Computed values

RPBE predicts that a (100)-oriented surface of cubic WAl₆Ge (Pm-3) has a ΔE_N (RPBE) of -0.84 eV.
r²SCAN+rVV10 predicts that rhombohedral AgBiP₂Se₆ (R-3) has a shear modulus of 13 GPa and a Young's modulus of 33 GPa.
the study of adsorption in HSE06 (starting from r²SCAN's structures) gives a (101)-oriented surface of tetragonal CuBi₂As (P4/mmm) (remark: on one of two sides that nearly tie) a H adsorption energy (HSE06) of 0.29 eV.
r²SCAN+rVV10 gives triclinic SrSi₂B₂O₈ (P-1) a volumetric mass density of 4.14 g/cm^3, an energy above the convex hull of competing phases of 135 meV/atom and a cohesive energy per atom of 6.49 eV atom⁻¹.
r2SCAN predicts that Hf2PtCu (P21/m) has a mean atomic volume of 17.8 Å^3/atom.
r²SCAN+rVV10 predicts that 1T-vanadium(IV) selenide has an exfoliation energy E_exf (dispersion term omitted) of 5.2 meV Å⁻².
r²SCAN+rVV10 predicts that a (221)-oriented surface of orthorhombic Ac₃AlS₆ (Cmc2₁) has an E_surf of 0.69 J/m^2.
r²SCAN+U+rVV10 predicts that a (111)-oriented surface of antipovite (Cu₅O₂(PO₄)₂) has an IP of 7.68 eV.